First-principles data

Q: What does r²SCAN+rVV10 give for the reaction Cl* + SiMe3(NMe2) → NMe2* + SiMe3Cl (SiMe3(NMe2) = (dimethylamino)trimethylsilane) on Si(100)-(2×1):Cl with one Cl per dimer atom (slab cell with a surface area of 1.18 nm²)?
A: The interatomic distance across the newly formed N–Si bond in the relaxed product is 1.71 Å.

Task: estimate the r²SCAN+rVV10 result for the reaction Si-H* + aniline → Si-NHPh* + H2 on low-cristobalite SiO2(101) carrying 4.9 Si-H moieties per nm² (slab cell with a surface area of 1.63 nm²).
Answer: interatomic distance across the newly formed N–Si bond in the relaxed product 1.71 Å